Computed values

We ran DFT-r2SCAN on Ni substituting for Rh in a sheet of RhSbS3 (1 in 8) and found that its work function φ is 5.36 eV.
We ran DFT-HSE06 on the (100) surface of Ca3Ag2 (space group P4/mbm) (8.0 Å film) and found that its work function φ is 2.88 eV.
When the (110) surface of CaMgAuAl (space group C2/m) (8.1 Å film) is calculated with DFT-r2SCAN, the work function φ is 3.95 eV.
We ran SG4 on a (001)-oriented film of Pb8Te (lead telluride) (~10 Å thick, outermost Pb replaced by Sn) and found that its work function φ is 4.08 eV.
We ran DFT-PBEsol on the (100) surface of Ni4ZnO5 (space group C2/m) (8.5 Å film) (remark: not the ground state) and found that its work function φ is 5.96 eV.
When the (010) surface plane of monoclinic CoFe2Se4 (cobalt iron selenide) (space group C2/m, No. 12) (5.2 Å thick layer) is calculated with DFT-PBEsol, the work function φ is 4.97 eV.
When a (11-20)-oriented film of Ru-Ag-Cu compound RuAgCu2 (thickness ≈ 8 Å) is calculated with DFT-PBEsol, the work function φ is 4.42 eV.
We ran r2SCAN+SOC on the (010) surface of Ti5Sb (space group Cmmm) (19.5 Å film) and found that its work function φ is 4.40 eV.
When a L12 Rh3Ti(111) slab (6.6 Å thick layer) is calculated with DFT-r2SCAN, the work function φ is 4.86 eV.
We ran DFT-r2SCAN on a (110)-oriented film of Ti-Nb-Ru compound Ti2NbRu3 (~9 Å thick ({110} of the parent cubic lattice), outermost Ru replaced by Co) and found that its work function φ is 4.18 eV.
When an orthorhombic Ti-Co compound TiCo(100) slab (space group Pnma, No. 62) (13.0 Å thick layer) is calculated with DFT-PBEsol, the work function φ is 3.44 eV.
When the (010) surface of Y6P5As (space group C2/m) (17.9 Å film) is calculated with r2SCAN+SOC, the work function φ is 3.80 eV.
We ran DFT-PBEsol on a hexagonal Ba-Ga compound BaGa(11-20) slab (space group P6_3/mmc, No. 194) (8.4 Å thick layer) and found that its work function φ is 2.82 eV.
When the (101) surface plane of tetragonal In2AlTe4 (indium aluminum telluride) (space group I-42m, No. 121) (17.0 Å thick layer) is calculated with DFT (LDA), the work function φ is 5.03 eV.
When the (010) surface of Sc7Co2S2 (space group Imm2) (20.3 Å film) is calculated with DFT (LDA), the work function φ is 4.00 eV.
When an orthorhombic Ta-Pt-Ni compound TaPt2Ni(100) slab (space group Pmmn, No. 59) (4.4 Å thick layer) is calculated with HSEsol+SOC, the work function φ is 5.23 eV.
We ran DFT-PBEsol on the (001) surface plane of orthorhombic Zr2ZnN (zirconium zinc nitride) (space group Cmcm, No. 63) (8.8 Å thick layer) and found that its work function φ is 3.53 eV.
When the (001) surface plane of tetragonal ScNi4As2 (scandium nickel arsenide) (space group P4_2/mnm, No. 136) (9.3 Å thick layer) is calculated with DFT-PBEsol, the work function φ is 4.58 eV.
We ran DFT-HSE06 on a cubic Sc-Zr-Ru-Co compound ScZrRuCo(110) slab (space group F-43m, No. 216) (4.5 Å thick layer) (remark: doubtful) and found that its work function φ is 3.88 eV.
When the (001) surface plane of orthorhombic MgRh2Si (magnesium rhodium silicide) (space group Cmcm, No. 63) (7.0 Å thick layer) is calculated with DFT-r2SCAN, the work function φ is 3.90 eV.
When the (100) surface of ReCr2O6 (space group P42/mnm) (4.5 Å film) is calculated with r2SCAN+rVV10, the work function φ is 5.41 eV.
When the (11-20) surface plane of rhombohedral V2Mn3CoSi2 (vanadium manganese cobalt silicide) (space group R3m, No. 160) (3.9 Å thick layer) is calculated with DFT-r2SCAN (remark: doubtful), the work function φ is 4.59 eV.
When a (101) film of LaPdBi2 (about 8 Å thick (on the ordered crystal's own axes), with Pb for the outermost Bi) is calculated with DFT-HSE06, the work function φ is 4.18 eV.
When a tetragonal Hf-Cu-Ga compound Hf2CuGa2(100) slab (space group P4/mbm, No. 127) (9.5 Å thick layer) is calculated with DFT-r2SCAN, the work function φ is 4.03 eV.